First-principles data

Calculations on AgCdLiSe$_{4}$Sn in I$\bar{4}$, No. 82 (temperature: 300) with Boltzmann equation in r2SCAN yield an orientation-averaged phonon thermal conductivity at 300 K from r²SCAN Boltzmann transport calculations of 1.39 W m⁻¹ K⁻¹, a smallest principal value of the lattice thermal conductivity tensor at 300 K from the Boltzmann transport equation with r²SCAN of 1.34 W m⁻¹ K⁻¹, a lattice thermal conductivity anisotropy ratio κ$_{max}$/κ$_{min}$ at 300 K (BTE, r2SCAN) of 1.10, a mean relative phonon linewidth at 300 K (r2SCAN) of 3.5 % and a Wigner coherence term as a fraction of the total lattice thermal conductivity at 300 K (r2SCAN, Boltzmann transport) of 5.98 %. Calculations on CaO$_{6}$Pt$_{3}$ in Cmmm, No. 65 (temperature: 300, grain: 1000) with Boltzmann equation in r2SCAN yield an orientation-averaged phonon thermal conductivity at 300 K from r²SCAN Boltzmann transport calculations of 42.65 W m⁻¹ K⁻¹, a smallest principal value of the lattice thermal conductivity tensor at 300 K from the Boltzmann transport equation with r²SCAN of 35.36 W m⁻¹ K⁻¹, a lattice thermal conductivity anisotropy ratio κ$_{max}$/κ$_{min}$ at 300 K (BTE, r2SCAN) of 1.42, a ⟨Γ/ω⟩ (phonon BTE, r2SCAN, 300 K) of 0.60 %, a Wigner coherence term as a fraction of the total lattice thermal conductivity at 300 K (r2SCAN, Boltzmann transport) of 0.00 % and an isotropically averaged lattice contribution to the thermal conductivity at 300 K for a crystallite size of 1000 nm (Boltzmann equation, r2SCAN functional) of 33.30 W m⁻¹ K⁻¹. With Boltzmann equation in r2SCAN+rVV10, we obtain for Se$_{4}$Sn$_{2}$Zr in Pbam, No. 55 (temperature: 300) an orientation-averaged phonon thermal conductivity at 300 K from r²SCAN Boltzmann transport calculations of 1.19 W m⁻¹ K⁻¹, a ⟨Γ/ω⟩ (phonon BTE, r2SCAN, 300 K) of 2.93 % and a Wigner coherence term as a fraction of the total lattice thermal conductivity at 300 K (r2SCAN, Boltzmann transport) of 8.78 %. With Boltzmann equation in r2SCAN, we obtain for wurtzite zinc monoxide in P6$_{3}$mc, No. 186 (temperature: 300) an orientation-averaged phonon thermal conductivity at 300 K from r²SCAN Boltzmann transport calculations of 47.95 W m⁻¹ K⁻¹, a smallest principal value of the lattice thermal conductivity tensor at 300 K from the Boltzmann transport equation with r²SCAN of 45.41 W m⁻¹ K⁻¹, a lattice thermal conductivity anisotropy ratio κ$_{max}$/κ$_{min}$ at 300 K (BTE, r2SCAN) of 1.17, a ⟨Γ/ω⟩ (phonon BTE, r2SCAN, 300 K) of 0.78 % and a Wigner coherence term as a fraction of the total lattice thermal conductivity at 300 K (r2SCAN, Boltzmann transport) of 0.20 %. Measurements on it find a thermal conductivity of 0.6 W/(cm K). Calculations on Tl3AsO4 in P63 (temperature: 300) with Boltzmann equation in r2SCAN yield an orientation-averaged phonon thermal conductivity at 300 K from r²SCAN Boltzmann transport calculations of 0.62 W m⁻¹ K⁻¹, a smallest principal value of the lattice thermal conductivity tensor at 300 K from the Boltzmann transport equation with r²SCAN of 0.45 W m⁻¹ K⁻¹, a lattice thermal conductivity anisotropy ratio κ$_{max}$/κ$_{min}$ at 300 K (BTE, r2SCAN) of 2.17, a mean relative phonon linewidth at 300 K (r2SCAN) of 5.2 % and an off-diagonal share of κ$_{lat}$ at 300 K with the r2SCAN meta-GGA of 28 %. Calculations on Sb$_{2}$SeTe$_{2}$ in P$\bar{3}$m1, No. 164 (temperature: 300) with Boltzmann equation in r2SCAN+rVV10 yield an orientation-averaged phonon thermal conductivity at 300 K from r²SCAN Boltzmann transport calculations of 2.03 W m⁻¹ K⁻¹, a smallest principal value of the lattice thermal conductivity tensor at 300 K from the Boltzmann transport equation with r²SCAN of 0.63 W m⁻¹ K⁻¹, a κ$_{lat}$ anisotropy (most conductive over least conductive direction) at T = 300 K in r2SCAN with a dispersion correction of 4.3, a r2SCAN+vdW average phonon linewidth-to-frequency ratio at 300 K of 3.4 % and a Wigner coherence term as a fraction of the total lattice thermal conductivity at 300 K (r2SCAN, Boltzmann transport) of 7.24 %. Calculations on Ga$_{2}$PtTe$_{7}$V$_{2}$ in P6$_{3}$/mmc, No. 194 with Boltzmann equation in r2SCAN+D4 (remark: without scattering by spins) yield an orientation-averaged phonon thermal conductivity at 300 K from r²SCAN Boltzmann transport calculations of 8.61 W m⁻¹ K⁻¹. With Boltzmann equation in r2SCAN, we obtain for LaOSe in I4$_{1}$/acd, No. 142 (temperature: 300) an orientation-averaged phonon thermal conductivity at 300 K from r²SCAN Boltzmann transport calculations of 2.55 W m⁻¹ K⁻¹, a smallest principal value of the lattice thermal conductivity tensor at 300 K from the Boltzmann transport equation with r²SCAN of 1.53 W m⁻¹ K⁻¹, a lattice thermal conductivity anisotropy ratio κ$_{max}$/κ$_{min}$ at 300 K (BTE, r2SCAN) of 2.00, a ⟨Γ/ω⟩ (phonon BTE, r2SCAN, 300 K) of 3.32 % and a Wigner coherence term as a fraction of the total lattice thermal conductivity at 300 K (r2SCAN, Boltzmann transport) of 13.32 %. Calculations on Ag$_{5}$CrGa$_{5}$Mn$_{4}$Te$_{15}$ in Cm, No. 8 (temperature: 300) with Boltzmann equation in r2SCAN (remark: without scattering by spins) yield an orientation-averaged phonon thermal conductivity at 300 K from r²SCAN Boltzmann transport calculations of 1.03 W m⁻¹ K⁻¹, a smallest principal value of the lattice thermal conductivity tensor at 300 K from the Boltzmann transport equation with r²SCAN of 0.91 W m⁻¹ K⁻¹ and a lattice thermal conductivity anisotropy ratio κ$_{max}$/κ$_{min}$ at 300 K (BTE, r2SCAN) of 1.25. Calculations on Mg$_{2}$N$_{2}$Zn in I4/mmm, No. 139 (temperature: 300, grain: 20) with Boltzmann equation in r2SCAN yield an orientation-averaged phonon thermal conductivity at 300 K from r²SCAN Boltzmann transport calculations of 46.73 W m⁻¹ K⁻¹, a smallest principal value of the lattice thermal conductivity tensor at 300 K from the Boltzmann transport equation with r²SCAN of 45.04 W m⁻¹ K⁻¹, a lattice thermal conductivity anisotropy ratio κ$_{max}$/κ$_{min}$ at 300 K (BTE, r2SCAN) of 1.06, a ⟨Γ/ω⟩ (phonon BTE, r2SCAN, 300 K) of 0.66 %, a Wigner coherence term as a fraction of the total lattice thermal conductivity at 300 K (r2SCAN, Boltzmann transport) of 0.40 % and a r2SCAN orientationally averaged lattice thermal conductivity κ$_{lat}$ for 20 nm grains at 300 K of 11.5 W m⁻¹ K⁻¹. With Boltzmann equation in r2SCAN, we obtain for LaMg$_{2}$N$_{4}$V in P3$_{1}$21, No. 152 (temperature: 300) an orientation-averaged phonon thermal conductivity at 300 K from r²SCAN Boltzmann transport calculations of 3.20 W m⁻¹ K⁻¹, a smallest principal value of the lattice thermal conductivity tensor at 300 K from the Boltzmann transport equation with r²SCAN of 3.20 W m⁻¹ K⁻¹, a lattice thermal conductivity anisotropy ratio κ$_{max}$/κ$_{min}$ at 300 K (BTE, r2SCAN) of 1.00, a mean relative phonon linewidth at 300 K (r2SCAN) of 2.1 % and a Wigner coherence term as a fraction of the total lattice thermal conductivity at 300 K (r2SCAN, Boltzmann transport) of 15.75 %. With Boltzmann equation in r2SCAN, we obtain for O$_{4}$SnZr in Pmmm, No. 47 (temperature: 300, grain: 20) an orientation-averaged phonon thermal conductivity at 300 K from r²SCAN Boltzmann transport calculations of 24.17 W m⁻¹ K⁻¹, a smallest principal value of the lattice thermal conductivity tensor at 300 K from the Boltzmann transport equation with r²SCAN of 20.62 W m⁻¹ K⁻¹, a lattice thermal conductivity anisotropy ratio κ$_{max}$/κ$_{min}$ at 300 K (BTE, r2SCAN) of 1.51, a ⟨Γ/ω⟩ (phonon BTE, r2SCAN, 300 K) of 1.33 %, a Wigner coherence term as a fraction of the total lattice thermal conductivity at 300 K (r2SCAN, Boltzmann transport) of 1.87 % and a r2SCAN orientationally averaged lattice thermal conductivity κ$_{lat}$ for 20 nm grains at 300 K of 8.4 W m⁻¹ K⁻¹. With Boltzmann equation in r2SCAN, we obtain for thortveitite-type indium pyrosilicate (temperature: 300) an orientation-averaged phonon thermal conductivity at 300 K from r²SCAN Boltzmann transport calculations of 9.37 W m⁻¹ K⁻¹, a lowest directional κ$_{L}$ at 300 K (r2SCAN) of 8.10 W m⁻¹ K⁻¹, a lattice thermal conductivity anisotropy ratio κ$_{max}$/κ$_{min}$ at 300 K (BTE, r2SCAN) of 1.35, a ⟨Γ/ω⟩ (phonon BTE, r2SCAN, 300 K) of 1.66 % and a Wigner coherence term as a fraction of the total lattice thermal conductivity at 300 K (r2SCAN, Boltzmann transport) of 2.77 %. With Boltzmann equation in r2SCAN, we obtain for GeO$_{6}$Pb$_{2}$ in P4$_{2}$/mnm, No. 136 (temperature: 300, grain: 50) (remark: without scattering by electrons) an orientation-averaged phonon thermal conductivity at 300 K from r²SCAN Boltzmann transport calculations of 9.07 W m⁻¹ K⁻¹, a smallest principal value of the lattice thermal conductivity tensor at 300 K from the Boltzmann transport equation with r²SCAN of 7.30 W m⁻¹ K⁻¹, a lattice thermal conductivity anisotropy ratio κ$_{max}$/κ$_{min}$ at 300 K (BTE, r2SCAN) of 1.36 and a r2SCAN orientationally averaged lattice thermal conductivity κ$_{lat}$ for 50 nm grains at 300 K of 5.5 W m⁻¹ K⁻¹. Calculations on MoS$_{2}$Se$_{2}$W in Pm, No. 6 (temperature: 300) with Boltzmann equation in r2SCAN+rVV10 yield an orientation-averaged phonon thermal conductivity at 300 K from r²SCAN Boltzmann transport calculations of 41.21 W m⁻¹ K⁻¹, a lattice thermal conductivity along the least conductive direction at 300 K (dispersion-corrected r2SCAN) of 2.97 W m⁻¹ K⁻¹, a lattice thermal conductivity anisotropy ratio κ$_{max}$/κ$_{min}$ at 300 K (BTE, r2SCAN) of 23.26, a r2SCAN+vdW average phonon linewidth-to-frequency ratio at 300 K of 0.2 % and a Wigner coherence term as a fraction of the total lattice thermal conductivity at 300 K (r2SCAN, Boltzmann transport) of 0.00 %. With Boltzmann equation in r2SCAN+rVV10, we obtain for LaBiOSe2 in R-3m (temperature: 300, grain: 50) an orientation-averaged phonon thermal conductivity at 300 K from r²SCAN Boltzmann transport calculations of 3.11 W m⁻¹ K⁻¹, a smallest principal value of the lattice thermal conductivity tensor at 300 K from the Boltzmann transport equation with r²SCAN of 1.17 W m⁻¹ K⁻¹, a lattice thermal conductivity anisotropy ratio κ$_{max}$/κ$_{min}$ at 300 K (BTE, r2SCAN) of 3.48, a ⟨Γ/ω⟩ (phonon BTE, r2SCAN, 300 K) of 2.17 %, a Wigner coherence term as a fraction of the total lattice thermal conductivity at 300 K (r2SCAN, Boltzmann transport) of 5.11 % and an average lattice thermal conductivity at 300 K for a grain size of 50 nm (r2SCAN+rVV10) of 1.8 W m⁻¹ K⁻¹.